According to PBEsol, tetragonal Hf3TiPd2 intermetallic in P4mm, #99 has a density of states within about 0.2 eV of the Fermi level of 0.621 states/eV per atom, a shear modulus (Hill average) of 60.90 GPa, a Young's modulus (Hill average) of 160.8 GPa, an elastic constant C11 of 234.4 GPa, an elastic constant C12 of 96.84 GPa and an elastic constant C13 of 127.3 GPa.

According to r²SCAN+rVV10, In substituting for Pt in L10 CoPt in P4/mmm (1 in 16) has a density of states within about 0.4 eV of the Fermi level of 0.813 states/eV per atom, a spin polarisation near the Fermi level of -65.61 %, a net spin moment of the cell of 38.45 μB and a largest spin moment on one atom of 2.173 μB.

According to r2SCAN, trigonal Au2Cu3InSn6 intermetallic in P-3m1, #164 has a density of states within about 0.4 eV of the Fermi level of 0.385 states/eV per atom.

According to PBEsol, the (001) surface of orthorhombic LaZnAl intermetallic in Pnma, #62 (11.2 Å thick film) has a density of states within about 0.2 eV of the Fermi level of 0.682 states/eV per atom.

According to PET-OMAD-S (machine-learned potential), monoclinic barium yttrium copper selenide BaYCuSe3 in P21/m, #11 has a bulk modulus of 47 GPa.

According to HSE06, orthorhombic TiCu2Ag6 intermetallic in Immm, #71 has a theoretical band gap of 0.00 eV.

According to r2SCAN, a Mo-on-Ti substitution in tausonite (SrTiO3) (1 in every 8 substituted) has a substitution energy of 4.27 eV.

According to SevenNet-l3i5+D3(BJ) (machine-learned potential), monoclinic Sb2 Te5 in C2/m, #12 has a formation energy of 0.00 eV/atom.

At the r2SCAN level, the (101) surface of tetragonal Ta2VMo3 intermetallic in P4/mmm, #123 (9.0 Å thick film) shows a density of states within about 0.2 eV of the Fermi level of 0.829 states/eV per atom.

At the HSE06 level, a Mg-on-Ag substitution in tetragonal lanthanum silver antimonide La5Ag2Sb in I4/mcm, #140 (1 in every 8 substituted) shows a density of states within about 0.4 eV of the Fermi level of 0.926 states/eV per atom.

According to r2SCAN, the (100) surface of Ca2Au2Cu in Immm (4.2 Å film) has a theoretical band gap of 0.00 eV.

At the PBEsol level, tetragonal Ni2CuIn intermetallic in I4/mmm, #139 shows a density of states within about 0.2 eV of the Fermi level of 0.366 states/eV per atom, a mean Fermi velocity of 6.623 10⁵ m/s, a shear modulus (Hill average) of 60.22 GPa, a Young's modulus (Hill average) of 161.1 GPa, an elastic constant C11 of 222.6 GPa and an elastic constant C12 of 124.3 GPa.

At the PBEsol level, the (110) surface of tetragonal FePt2Zn intermetallic in P4/mmm, #123 (9.8 Å thick film) shows a density of states within about 0.2 eV of the Fermi level of 0.680 states/eV per atom, a spin polarisation near the Fermi level of -44.90 % and a largest spin moment on one atom of 3.138 μB.

According to PBEsol, Ag substituting for Ti in δ′-Ti2N in I41/amd (1 in 20) has a substitution energy of 3.82 eV.

According to HSE06, a neutral Te vacancy in BeZn2Se2Te in P3m1 (24-atom cell) has a theoretical widest gap near the Fermi level of 2.227 eV and a theoretical gap between filled and empty levels of 2.227 eV.

According to PET-OMat-S (machine-learned potential), hexagonal ZrRuAl intermetallic in P-62m, #189 (remark: without LO-TO splitting) has a highest zone-center phonon of 331 cm-1.

At the PBEsol level, the (11-20) surface of rhombohedral H2 Hf1 Te1 in R3m, #160 (10.6 Å thick film) shows an electron affinity of 3.77 eV.

According to r2SCAN, tetragonal Fe8Zn intermetallic in I4/mmm, #139 has a density of states within about 0.2 eV of the Fermi level of 0.626 states/eV per atom, a spin polarisation near the Fermi level of -50.57 % and a largest spin moment on one atom of 2.804 μB.

According to r2SCAN, a Bi-on-Te substitution (next to 1 Cd and 3 Mg) in trigonal Cd3 Mg3 S4 Te2 in P3m1, #156 (1 in every 8 substituted) has a substitution energy of 2.47 eV.

According to r2SCAN, a Zn-on-Ge substitution (next to 4 Ni, 4 Pd and 1 Ti) in tetragonal titanium palladium nickel germanide TiPdNi2Ge2 in P4mm, #99 (1 in every 8 substituted) has a substitution energy of 0.54 eV.

At the PBEsol level, a neutral La-site vacancy in rhombohedral lithium lanthanum iron oxide LiLa2FeO6 in R-3, #148 (40-atom host supercell) (remark: not the ground state) shows a net spin moment of the cell of 15 μB and a largest spin moment on one atom of 2.152 μB.

At the HSE06 level, NbWPtAl3 in R3m shows an elastic Debye temperature of 475.8 K.

At the rev-vdW-DF2 level, Ga substituting for Au (6-fold site) in Au3Sb2 in P21/c (1 in 18) (remark: doubtful: it includes the strain energy of another functional's geometry) shows a substitution energy of -0.29 eV.

According to vdW-DF-C09, orthorhombic tantalum iridium silicide TaIrSi in Pnma, #62 has a density of states within about 0.4 eV of the Fermi level of 0.313 states/eV per atom.

At the r2SCAN level, orthorhombic uranium molybdenum carbide UMoC2 in Pnma, #62 shows a density of states within about 0.4 eV of the Fermi level of 0.938 states/eV per atom.

According to r2SCAN, a Cd-on-Sb substitution in tetragonal lanthanum tin antimonide LaSn2Sb in P4/mmm, #123 (1 in every 8 substituted) has a substitution energy of 0.24 eV.

At the LDA level, the (10-10) surface of CsH in P63/mmc (7.4 Å film) shows a theoretical smallest direct gap of 1.481 eV. Experiment gives CsH (Fm-3m) a band gap of 4.4 eV (at zero pressure).

At the LDA level, a Si-on-Ge substitution (8-fold site) in orthorhombic Ca5 Ge3 O1 in Fmmm, #69 (1 in every 12 substituted) (remark: doubtful: it includes the strain energy of another functional's geometry) shows a substitution energy of 0.55 eV.

At the r2SCAN level, the (10-10) surface of trigonal La4Au2Ag3 intermetallic in P-3m1, #164 (8.8 Å thick film) shows a density of states within about 0.2 eV of the Fermi level of 0.814 states/eV per atom.

According to MACE-MPA-0 (machine-learned potential), tetragonal Cd4Zr3ScBi4 intermetallic in I-42m, #121 has a shear modulus (Hill average) of 15.92 GPa, a Young's modulus (Hill average) of 43.01 GPa, a highest zone-centre vibration of the computed cell of 175.5 cm⁻¹, an energy of mixing from CdScBi and CdZrBi in the P4/nmm structure of 4.323 meV/atom, a Poisson's ratio (Hill average) of 0.351 and a longitudinal speed of sound in a polycrystal of 2.825 km/s.

At the PBEsol level, the (11-20) surface of rhombohedral AgCuZn2 intermetallic in R-3m, #166 (5.5 Å thick film) (remark: doubtful) shows a density of states within about 0.2 eV of the Fermi level of 0.321 states/eV per atom.

At the HSEsol level, the (110) surface of tetragonal Fe4Pd4Ni intermetallic in I4/mmm, #139 (11.4 Å thick film) shows a largest spin moment on one atom of 3.536 μB.